Al$_2$B$_3$P$_5$ (Cm, no. 8) by PET-OMat-S (machine-learned potential) -> volume 15 Å³ per atom